Computed values

Q: What does r2SCAN+rVV10 give for the reaction NMe3 → C3H8N* + H* (by C-H scission, on the surface's metal atoms; NMe3 = trimethylamine) on bare TiN(100) (1.16 nm² cell) (remark: not checked against measurements)?
A: The reaction energy from the separated reactants to the adsorbed products is -0.38 eV.

Task: estimate the optB88-vdW//rev-vdW-DF2 result for the surface reaction cyclo[CCH2CH2CHCCH2CH2CH](ads) → cyclo[CCH2CH2CHCCHCH2CH](ads) + H(ads) on Ir(111) (remark: the same calculation in rev-vdW-DF2 missed its lab check).
Answer: forward activation barrier from the adsorbed reactant 0.41 eV

Q: What does HSE06 on r2SCAN geometries give for a Ga atom (bonded to 4 O; 3.60 Å from the defect) at interstitial H (charge -1; as H on metal; nearest metals Zn at 1.7 Å, Zn at 1.8 Å, Zn at 2.9 Å, In at 3.0 Å and Ga at 3.6 Å) in low-density amorphous structure of InGaZnO4 at 5.24 grams per cubic centimetre (remark: such values missed their lab check; a learned potential made the glass; usually not the lowest form at this charge; includes a lasting rearrangement of the glass)?
A: The ⁷¹Ga quadrupole coupling C_Q (eQV_zz/h) is 7.5 MHz.

Q: What does scalar-relativistic LDA give for the Xe–Tl pair (neutral atoms, isolated) (lowest electronic state found, classical scattering by the repulsive part of the potential, by centre-of-mass energy) (remark: not checked against measurements)?
A: The σMT(E = 100 eV) is 6.23 Å², the σMT(E = 300 eV) is 4.03 Å², the σMT(E = 1000 eV) is 2.35 Å² and the σMT(E = 3000 eV) is 1.31 Å².

Q: What does ωB97M-V//ωB97X-D3(BJ) give for the gas-phase dissociation SiMe2(vinyl)⁻ → SiMe(vinyl)⁻ + CH3 (remark: not checked against measurements)?
A: The fragmentation energy at 0 K is 2.95 eV.

Task: estimate the r2SCAN+rVV10 result for the 180° domain wall on (31-40) in wurtzite MgS (an IDB* with a kink every 3½ cells, whose step moves those kinks, at -3% biaxial strain across the polar axis) (remark: this method missed its lab check).
Answer: wall-normal expansion 9 pm

Q: What does r2SCAN (VASP) give for substitutional Ge on the C site at the (4,1) stacking fault on the (0001) plane in SiC (space group P63mc) (4H polytype, Zhdanov numbers counted towards the Si face, charge 0) (remark: not checked against measurements)?
A: The segregation energy at the site closest to the fault plane (relative to the bulk hexagonal site, negative if bound) is 0.019 eV and the E_seg (lowest-energy site near the SF vs. bulk h site, negative = bound) is -0.017 eV.

Q: What does PBE0-D3(BJ) on r2SCAN+rVV10 geometries give for the reaction Si-CH3 + H2O → Si-OH + CH4 of one molecule with one Si-CH3 bond in hydrogenated amorphous silicon carbide (a-SiC:H, 42 at.% H, Si40C44H60 cell) (at one 1.85 Å bond picked for a low transition state, with the attacked Si bonded to 4 C, and the leaving C to 3 H and 1 Si at angles of 105°, 111° and 116° to the bond) (remark: the glass is a bond-switching model)?
A: The calculated Eg (Γ point, unreacted cell without the molecule) is 4.57 eV, the calculated supercell band gap at Γ with the unreacted molecule nearby is 4.58 eV, the calculated zone-center band gap of the transition-state supercell is 4.53 eV and the calculated product-state energy gap of the cell at the Gamma point is 4.58 eV.

Q: What does rev-vdW-DF2//r2SCAN+rVV10 give for the reaction HfCp(NMe2)3 → C11H22HfN3* + H* (by C-H scission; HfCp(NMe2)3 = (cyclopentadienyl)tris(dimethylamido)hafnium) at a full inhibitor layer of hexanethiol (bound by HexSH → C6H13S* + ½ H2; 6.1 per nm²), less one molecule per cell, on bare tungsten(110) (1.48 nm² cell) (remark: not checked against measurements; from a constrained structure, not a true saddle; the inhibitors move aside, over an unknown barrier; the reference layer relaxed to a lower form)?
A: The ΔETS (vs. separated reactants) is 5.43 eV, the activation barrier relative to the adsorbed state is 6.11 eV and the inhibitor-induced shift in transition-state energy (inhibited minus uninhibited surface, each at its best site) is 8.10 eV.

Task: estimate the r2SCAN + T-matrix and Boltzmann transport result for Fe on In's site in bixbyite In2O3 (space group Ia-3) (S6-symmetric In site, neutral, 5 unpaired electrons, 1e20 defects/cm³) (remark: this method missed its lab check; leaves out scattering by the defect's spin or reorientation).
Answer: ⟨τph-def⁻¹⟩ at 0.5 THz (IFC perturbation only) 0.0019 ns⁻¹, ⟨τph-def⁻¹⟩ at 1 THz (IFC perturbation only) 0.031 ns⁻¹, ⟨τph-def⁻¹⟩ at 1.5 THz (IFC perturbation only) 0.17 ns⁻¹, ⟨τph-def⁻¹⟩ at 2 THz (IFC perturbation only) 0.65 ns⁻¹, ⟨τph-def⁻¹⟩ at 3 THz (IFC perturbation only) 16 ns⁻¹ and ⟨τph-def⁻¹⟩ at 4 THz (IFC perturbation only) 29 ns⁻¹

Q: What does RPBE ΔSCF on r2SCAN+rVV10 geometries give for a surface Co atom (bonded to H and 7 Si; 0.6 Å below the adsorbate-free surface's top heavy atom) beside reacted HBr (split into Br (on Co and Si) and H (on Co)) on clean CoSi2(111) surface with Si–Co–Si trilayer termination (coverage 0.91 per nm²) (remark: its lab check passed, but had no case like this; its calibration, in a metal, may not carry over; other products may be lower)?
A: The EB(Co 2p3/2) (EF = 0, calibrated to one experimental line) is 778.59 eV.

Task: estimate the HSE06 + transition-state theory with r2SCAN prefactors result for H_i defect in amorphous In-Ga-Zn oxide, cation ratio In:Ga:Zn = 1:2:1 (171-atom sample no. 6) (remark: a learned potential made the glass; the activation energy is too high, to judge by measurements).
Answer: common logarithm of the defect's effective diffusion coefficient in cm² s⁻¹, 300 °C, EF = EC, trapping at charge -1 included -12.3 and common logarithm of the defect's effective diffusion coefficient in cm² s⁻¹, 400 °C, EF = EC, trapping at charge -1 included -10.7

Q: What does DFT (r2SCAN) give for an In atom (bonded to 6 O; 3.86 Å from the defect) at interstitial H (charge +1; as a hydroxyl; nearest metals Zn at 2.5 Å, Zn at 2.5 Å, Zn at 2.5 Å, In at 2.6 Å and In at 2.7 Å) in amorphous InGaZnO_x (In/Ga/Zn molar ratio 2/1/2) (remark: such values missed their lab check, which had only other elements; a learned potential made the glass; the structure isn't a minimum in HSE06)?
A: The ¹¹⁵In C_Q is 347 MHz and the asymmetry parameter η of the electric field gradient tensor is 0.67.

Task: estimate the DFT-PBEsol result for aluminum-on-molybdenum-site plus molybdenum monovacancy pair in Mo3Al8 (space group C2/m) (cell with β = 101°) (remark: the same calculation in r2SCAN missed its lab check on diffusion in compounds; a lower path may exist).
Answer: migration barrier along the a axis 5.32 eV, Qa (E_f + Em), stoichiometric crystal at 300 °C 8.54 eV, migration energy along a, referenced to the lowest-energy metastable state on the migration path 4.75 eV, Em along b 3.90 eV, Qb (formation plus migration), stoichiometric composition at 300 °C 7.12 eV and Em (∥ b) from the lowest metastable minimum on the path 3.21 eV

Q: What does HSE06 on r2SCAN geometries give for an O atom (bonded to 1 Ga and 3 Zn at 1.88 to 2.11 Å) in amorphous InGaZnO_x (In/Ga/Zn molar ratio 1/3/2) (defect-free, quenched sample 7) (remark: such values missed their lab check; a learned potential made the glass)?
A: The ¹⁷O NMR quadrupolar coupling parameter C_Q is -1.97 MHz.

Q: What does HISS give for substitutional gallium on the phosphorus site (GaP) in zinc blende InP (net spin 2 μB at charge 0 and 1 μB at charge -1) (remark: the spin is unsure; such values missed their lab check)?
A: The E(q = 0, Req of q = -1) − E(q = 0, Req of q = 0) is 0.28 eV, the dimensionless Huang–Rhys coupling constant S for the defect relaxing in charge state 0 from its charge -1 geometry is 18, the ħΩ (charge 0, 0/-1 configuration coordinate) is 14 meV, the E(q = -1, Req of q = 0) − E(q = -1, Req of q = -1) is 0.32 eV, the dimensionless Huang–Rhys coupling constant S for the defect relaxing in charge state -1 from its charge 0 geometry is 18 and the ħΩ (charge -1, 0/-1 configuration coordinate) is 17 meV.